Formula & Symmetry & System & Functional & Volume change on inserting one C atom [Å3] & Change in total magnetic moment of the cell on adding one C atom [Bohr magnetons] \\
\hline
Zr$_{3}$SiO$_{8}$ & I$\bar{4}$2m, #121 & C$_{i}$ defect & r2SCAN meta-GGA & 15.4 & 0.00 \\